First-principles data

Task: estimate the ωB97M-V//r2SCAN+rVV10 result for adsorbed AlCl3 on a bare α-Al2O3 (0001) surface (coverage 0.73 per nm², intact) (remark: not checked against measurements; counts from the monomer, though the vapour can be largely dimers).
Answer: adsorption energy (negative if bound) -5.67 eV

Task: estimate the RPBE-D3//r2SCAN+rVV10 result for 1,2,4-triazole adsorbed on amorphous SiO2 with 2.1 OSiMe3 and 2.1 OH per nm² (coverage 0.69 per nm², intact) (remark: not checked against measurements; distant slab atoms move, so it may depend on the cell's size; one small patch, and a learned potential made the glass; the surface is metastable, as it has a lower form).
Answer: adsorption energy (negative if bound) -0.73 eV